First-principles data

* a-SiO₂ (4.1 OH/nm²), reaction O-[C3H9Si]* + Hf(OtBu)4 → O-Hf(OtBu)3* + [C3H9Si]OtBu (Hf(OtBu)4 = tetrakis(tert-butoxo)hafnium) at a full inhibitor layer of (dimethylamino)trimethylsilane (bound by SiMe3(NMe2) + H* → SiC3H9* + C2H7N; 2.8 per nm²), in-plane cell area 1.45 nm², pressure of the gas 10 Pa: transition-state theory on r²SCAN+rVV10 (remark: not checked against measurements; one patch of a glass that a learned potential made; the slab has a lower form; with estimated vibrations) log10 of the first-order pre-exponential factor for reaction of the adsorbed species in s⁻¹ at 250 °C 8.7, log10 of the forward rate constant from the adsorbed state (s⁻¹) at 250 °C -18.4
* aqueous equilibrium [CrO2F3]⁻ + HF ⇌ [CrOF4(OH)]⁻: PBE0-D3(BJ)/SMD//B3LYP-D4 with no outer waters (remark: not checked against measurements, and ωB97M-V/SMD's mean absolute error on binding constants is 8.1 log units) logarithm of the equilibrium constant (log_10 K) at 25 °C -21.3